bare Co(0001), surface Co atom (bonded to 9 Co, and to 2 C of the adsorbate; 0.1 Å above the adsorbate-free surface's top heavy atom) beside the adsorbed product of the step aniline → NHPh* + H* (aniline dissociates at a bond to H), coverage 1.19 per nm²; PBEsol ΔSCF on r2SCAN+rVV10 geometries (remark: its lab check passed, but had no case like this; its calibration, in a metal, may not carry over; the product may have lower forms; about the mean of a spin-split line); Co 2p3/2 binding energy (referenced to the Fermi level, calibrated to one measured line) 778.24 eV